Computed values

crystal  symmetry  system  theory  remark  isotropic ⁷³Ge hyperfine coupling a [MHz]  axial ⁷³Ge hyperfine coupling b (A∥ = a + 2b) [MHz]
diamond-cubic Ge  Fd-3m  Pt on Ge's site, at the measured lattice, charge -1, spin 1/2, about Cs symmetry, nucleus: Ge with 1 Pt at 2.39 Å and 3 Ge at 2.44 to 2.49 Å, 2.39 Å from the atom with the most spin, mean of 2 alike  DD-PBE0 on HSE06 geometries  sensitive to the k-mesh; rough, as it's sensitive to the k-mesh; the isotropic part lacks core polarization  -48.5  -4.57
rutile GeO2  #136  Zn at the Ge position (ZnGe), charge -1, spin 1/2, about D2h symmetry, nucleus: Ge with 6 O at 1.87 to 1.92 Å, 3.42 Å from the atom with the most spin, mean of 4 alike  r²SCAN on HSE06 geometries  the isotropic part lacks core polarization  3.44  -0.15